Calculated properties

amorphous InGaZnO4, O atom (bonded to 1 In, 1 Ga and 2 Zn; to 1 Ga and 2 Zn without the defect; 3.64 Å from the defect) at an O vacancy holding one H (charge -1; as H on metal; the missing O was bonded to 1 In, 2 Ga and 1 Zn; nearest metals Ga at 1.8 Å, Ga at 2.1 Å, In at 2.3 Å, Zn at 2.4 Å and In at 3.7 Å) by r2SCAN (remark: not checked against measurements; a learned potential made the glass; metals trap two of the electrons, and in HSE06 such forms are almost never as stable as charge +1; without the cell's charged background, about 0.2 eV higher per unit of positive charge; with the core hole its sign may differ) -> O 1s binding energy shift in the initial-state approximation, relative to the O mean in the pristine film 0.12 eV, initial-state O 1s core-level shift (CLS) from the same atom's binding energy in the pristine structure 0.70 eV